Computed values

Compound & Space group & Case & Method & Remark & Result \\
\hline
Na2ZnSiSe4(100) surface & I-4, tetragonal & 10.0 Å thick & DFT-PBEsol & - & mean nearest-neighbour distance 2.434 angstrom; separation of the film's two opposite outermost atomic planes 9.472 angstrom; closest atom–atom distance 2.210 angstrom \\
Mg2Cd3S3Se2 & R3m, rhombohedral & - & DFT-HSE06 & - & E_f -1.1 eV atom⁻¹ \\
CdSn5Te5S & Cm, monoclinic & - & BEEF-vdW & doubtful: the gap is so narrow that the bands may be inverted & electron band mass 0.25 m0 \\
Ni2SeTe2 & P-1 & (001) surface, 9.9 Å film & DFT-HSE06 & doubtful: it includes the strain energy of another functional's geometry & E_surf -0.1 J m-2 \\